{"formula": "rock-salt MgO with 2 Be for Mg in 16 formula units", "case": "one quasi-random cell, (111) film at 0% biaxial strain, space group Cm, pseudocubic axes a ≤ b ≤ c", "xc": "LDA", "remark": "the same calculation in r2SCAN+rVV10 missed its lab check; r2SCAN+rVV10 missed a lab check of how strain shifts anatase's soft mode", "soft-mode frequency along the a axis [cm^-1]": 449, "ω_soft (E ∥ b) [cm^-1]": 449, "soft TO mode frequency for E ∥ c [cm^-1]": 403, "fraction of the a-axis ionic permittivity due to the soft mode": 0.10, "soft-mode fraction of the ionic dielectric tensor component ε_ion,bb": 0.10, "soft-mode fraction of the ionic dielectric tensor component ε_ion,cc": 0.19}
{"formula": "anatase-type TiO₂ containing 1 oxygen vacancy and 2 Ti-site Gd for every 16 formula units", "case": "stress-free P1 structure, lowest-energy arrangement identified, parent anatase axes, a ≤ b", "xc": "LDA", "remark": "the same calculation in r2SCAN+rVV10 missed its lab check; the anatase cell is probably only metastable; the cell is polar, so this may be a frozen ferroelectric's response", "soft-mode frequency along the a axis [cm^-1]": 253, "ω_soft (E ∥ b) [cm^-1]": 48, "soft TO mode frequency for E ∥ c [cm^-1]": 358, "fraction of the a-axis ionic permittivity due to the soft mode": 0.19, "soft-mode fraction of the ionic dielectric tensor component ε_ion,bb": 0.10, "soft-mode fraction of the ionic dielectric tensor component ε_ion,cc": 0.20}
{"formula": "r-TiO₂ (rutile phase)", "case": "(101) film at -2% biaxial strain, space group P21/c, the ideal rutile cell's axes", "xc": "LDA", "remark": "the same calculation in r2SCAN+rVV10 missed its lab check; r2SCAN+rVV10 missed a lab check of how strain shifts anatase's soft mode; undoped rutile TiO2 comes out much too soft", "soft-mode frequency along the a axis [cm^-1]": 131, "ω_soft (E ∥ b) [cm^-1]": 98, "soft TO mode frequency for E ∥ c [cm^-1]": 131, "fraction of the a-axis ionic permittivity due to the soft mode": 0.77, "soft-mode fraction of the ionic dielectric tensor component ε_ion,bb": 0.12, "soft-mode fraction of the ionic dielectric tensor component ε_ion,cc": 0.46}
{"formula": "rutile TiO₂ with 1 Ca_Ti and 1 V_O per 12-f.u. cell", "case": "energetically most favorable arrangement found, stress-free (P1), referred to the ideal rutile cell with a ≤ b", "xc": "PBEsol", "remark": "the same calculation in r2SCAN+rVV10 missed its lab check; the rutile cell is partly reconstructed; the rutile cell can't hold a distortion that may lower it; functionals disagree on whether it's polar; the cell is polar, so this may be a frozen ferroelectric's response; undoped rutile TiO2 comes out much too soft", "soft-mode frequency along the a axis [cm^-1]": 46, "ω_soft (E ∥ b) [cm^-1]": 39, "soft TO mode frequency for E ∥ c [cm^-1]": 39, "fraction of the a-axis ionic permittivity due to the soft mode": 0.14, "soft-mode fraction of the ionic dielectric tensor component ε_ion,bb": 0.19, "soft-mode fraction of the ionic dielectric tensor component ε_ion,cc": 0.45}
{"formula": "perovskite-type SrTiO₃", "case": "(110) film at +0.5% biaxial strain, space group Cc, pseudocubic axes a ≤ b", "xc": "LDA", "remark": "the same calculation in r2SCAN+rVV10 missed its lab check; functionals disagree on how polar it is; the cell is polar, so this may be a frozen ferroelectric's response; its symmetry isn't settled; r2SCAN+rVV10 missed a lab check of how strain shifts anatase's soft mode; omits the quantum motion that keeps real SrTiO3 non-polar", "soft-mode frequency along the a axis [cm^-1]": 19, "ω_soft (E ∥ b) [cm^-1]": 19, "soft TO mode frequency for E ∥ c [cm^-1]": 19, "fraction of the a-axis ionic permittivity due to the soft mode": 0.60, "soft-mode fraction of the ionic dielectric tensor component ε_ion,bb": 0.58, "soft-mode fraction of the ionic dielectric tensor component ε_ion,cc": 0.80}
{"formula": "rutile TiO2 with 2 La for Ti and 1 O vacancy in 8 formula units", "case": "lowest arrangement found, (110) film clamped to the lattice of SnO2, space group P1, the ideal rutile cell's axes a ≤ b", "xc": "r²SCAN+rVV10", "remark": "this method missed its lab check; the rutile cell is probably only metastable; the rutile cell is partly reconstructed; functionals disagree on how polar it is; for one orientation of the dopants; r2SCAN+rVV10 missed a lab check of how strain shifts anatase's soft mode; undoped rutile TiO2 comes out much too soft", "soft-mode frequency along the a axis [cm^-1]": 160, "ω_soft (E ∥ b) [cm^-1]": 158, "soft TO mode frequency for E ∥ c [cm^-1]": 57, "fraction of the a-axis ionic permittivity due to the soft mode": 0.10, "soft-mode fraction of the ionic dielectric tensor component ε_ion,bb": 0.17, "soft-mode fraction of the ionic dielectric tensor component ε_ion,cc": 0.14}
{"formula": "perovskite SrTiO3", "case": "(001) film clamped to the lattice of SrIrO3, space group Ima2, pseudocubic axes a ≤ b", "xc": "LDA", "remark": "the same calculation in r2SCAN+rVV10 missed its lab check; the cell is polar, so this may be a frozen ferroelectric's response; its symmetry isn't settled; r2SCAN+rVV10 missed a lab check of how strain shifts anatase's soft mode; omits the quantum motion that keeps real SrTiO3 non-polar", "soft-mode frequency along the a axis [cm^-1]": 7, "ω_soft (E ∥ b) [cm^-1]": 7, "soft TO mode frequency for E ∥ c [cm^-1]": 60, "fraction of the a-axis ionic permittivity due to the soft mode": 0.92, "soft-mode fraction of the ionic dielectric tensor component ε_ion,bb": 0.92, "soft-mode fraction of the ionic dielectric tensor component ε_ion,cc": 0.16}
{"formula": "Si-substituted anatase TiO₂ (1 Si on Ti sites per 8 formula units)", "case": "(001) epilayer, biaxial strain 0%, SG P4̄2m, parent anatase axes, a ≤ b", "xc": "PBEsol", "remark": "the same calculation in r2SCAN+rVV10 missed its lab check; r2SCAN+rVV10 missed a lab check of how strain shifts anatase's soft mode", "soft-mode frequency along the a axis [cm^-1]": 162, "ω_soft (E ∥ b) [cm^-1]": 162, "soft TO mode frequency for E ∥ c [cm^-1]": 231, "fraction of the a-axis ionic permittivity due to the soft mode": 0.10, "soft-mode fraction of the ionic dielectric tensor component ε_ion,bb": 0.10, "soft-mode fraction of the ionic dielectric tensor component ε_ion,cc": 0.12}
{"formula": "superlattice built from repeated rutile TiO₂/ZrO₂ (001) bilayers", "case": "5 and 1 cation planes in turn, stress-free, space group Cmcm, the ideal rutile cell's axes a ≤ b", "xc": "PBEsol", "remark": "the same calculation in r2SCAN+rVV10 missed its lab check; the rutile cell can't hold a distortion that may lower it; undoped rutile TiO2 comes out much too soft", "soft-mode frequency along the a axis [cm^-1]": 135, "ω_soft (E ∥ b) [cm^-1]": 135, "soft TO mode frequency for E ∥ c [cm^-1]": 24, "fraction of the a-axis ionic permittivity due to the soft mode": 0.64, "soft-mode fraction of the ionic dielectric tensor component ε_ion,bb": 0.64, "soft-mode fraction of the ionic dielectric tensor component ε_ion,cc": 0.91}
{"formula": "Zr-doped CaTiO₃ perovskite (3 Zr replacing Ti per 8 f.u.)", "case": "space group P1, single quasi-random configuration, relaxed stress-free cell, referred to pseudocubic axes a ≤ b ≤ c", "xc": "PBEsol", "remark": "the same calculation in r2SCAN+rVV10 missed its lab check; the cell is polar, so this may be a frozen ferroelectric's response", "soft-mode frequency along the a axis [cm^-1]": 78, "ω_soft (E ∥ b) [cm^-1]": 107, "soft TO mode frequency for E ∥ c [cm^-1]": 212, "fraction of the a-axis ionic permittivity due to the soft mode": 0.13, "soft-mode fraction of the ionic dielectric tensor component ε_ion,bb": 0.17, "soft-mode fraction of the ionic dielectric tensor component ε_ion,cc": 0.12}
{"formula": "rutile TiO2", "case": "(001) film strained 50% of the way to the lattice of IrO2, space group P42/mnm, the ideal rutile cell's axes a ≤ b", "xc": "LDA", "remark": "the same calculation in r2SCAN+rVV10 missed its lab check; r2SCAN+rVV10 missed a lab check of how strain shifts anatase's soft mode; undoped rutile TiO2 comes out much too soft", "soft-mode frequency along the a axis [cm^-1]": 146, "ω_soft (E ∥ b) [cm^-1]": 146, "soft TO mode frequency for E ∥ c [cm^-1]": 144, "fraction of the a-axis ionic permittivity due to the soft mode": 0.96, "soft-mode fraction of the ionic dielectric tensor component ε_ion,bb": 0.96, "soft-mode fraction of the ionic dielectric tensor component ε_ion,cc": 1}
{"formula": "perovskite SrHfO₃ supercell of 8 formula units with 1 Hf replaced by Ga and 1 H added interstitially", "case": "zero-stress geometry in P1, lowest-energy atomic arrangement found, axes chosen so that a_pc ≤ b_pc ≤ c_pc", "xc": "PBEsol", "remark": "the same calculation in r2SCAN+rVV10 missed its lab check", "soft-mode frequency along the a axis [cm^-1]": 208, "ω_soft (E ∥ b) [cm^-1]": 196, "soft TO mode frequency for E ∥ c [cm^-1]": 183, "fraction of the a-axis ionic permittivity due to the soft mode": 0.10, "soft-mode fraction of the ionic dielectric tensor component ε_ion,bb": 0.09, "soft-mode fraction of the ionic dielectric tensor component ε_ion,cc": 0.13}
{"formula": "rutile-structured TiO₂ with Ti-site co-substitution of 4 Al and 4 Sb per 8-f.u. supercell", "case": "most favorable arrangement found, cell and ions relaxed, space group P4̄21m, axes referred to ideal rutile, a ≤ b", "xc": "PBEsol", "remark": "the same calculation in r2SCAN+rVV10 missed its lab check; undoped rutile TiO2 comes out much too soft", "soft-mode frequency along the a axis [cm^-1]": 239, "ω_soft (E ∥ b) [cm^-1]": 239, "soft TO mode frequency for E ∥ c [cm^-1]": 507, "fraction of the a-axis ionic permittivity due to the soft mode": 0.13, "soft-mode fraction of the ionic dielectric tensor component ε_ion,bb": 0.13, "soft-mode fraction of the ionic dielectric tensor component ε_ion,cc": 0.89}
{"formula": "rutile TiO2 with 1 Al for Ti and 1 interstitial H in 8 formula units", "case": "lowest arrangement found, (110) film at +2% biaxial strain, space group P1, the ideal rutile cell's axes a ≤ b", "xc": "LDA", "remark": "the same calculation in r2SCAN+rVV10 missed its lab check; the cell is polar, so this may be a frozen ferroelectric's response; r2SCAN+rVV10 missed a lab check of how strain shifts anatase's soft mode; undoped rutile TiO2 comes out much too soft", "soft-mode frequency along the a axis [cm^-1]": 74, "ω_soft (E ∥ b) [cm^-1]": 63, "soft TO mode frequency for E ∥ c [cm^-1]": 63, "fraction of the a-axis ionic permittivity due to the soft mode": 0.12, "soft-mode fraction of the ionic dielectric tensor component ε_ion,bb": 0.12, "soft-mode fraction of the ionic dielectric tensor component ε_ion,cc": 0.86}
{"formula": "anatase-type TiO₂ containing 1 oxygen vacancy and 2 Ti-site La for every 16 formula units", "case": "stress-free P1 structure, lowest-energy arrangement identified, parent anatase axes, a ≤ b", "xc": "PBEsol", "remark": "the same calculation in r2SCAN+rVV10 missed its lab check; the anatase cell is partly reconstructed; functionals give different space groups; the cell is polar, so this may be a frozen ferroelectric's response", "soft-mode frequency along the a axis [cm^-1]": 229, "ω_soft (E ∥ b) [cm^-1]": 243, "soft TO mode frequency for E ∥ c [cm^-1]": 297, "fraction of the a-axis ionic permittivity due to the soft mode": 0.16, "soft-mode fraction of the ionic dielectric tensor component ε_ion,bb": 0.11, "soft-mode fraction of the ionic dielectric tensor component ε_ion,cc": 0.08}
{"formula": "anatase TiO2 with 1 La for Ti and 1 V for Ti in 8 formula units", "case": "lowest arrangement found, stress-free, space group P1, the ideal anatase cell's axes a ≤ b", "xc": "PBEsol", "remark": "the same calculation in r2SCAN+rVV10 missed its lab check; functionals give different space groups; the cell is polar, so this may be a frozen ferroelectric's response", "soft-mode frequency along the a axis [cm^-1]": 289, "ω_soft (E ∥ b) [cm^-1]": 29, "soft TO mode frequency for E ∥ c [cm^-1]": 204, "fraction of the a-axis ionic permittivity due to the soft mode": 0.16, "soft-mode fraction of the ionic dielectric tensor component ε_ion,bb": 0.89, "soft-mode fraction of the ionic dielectric tensor component ε_ion,cc": 0.15}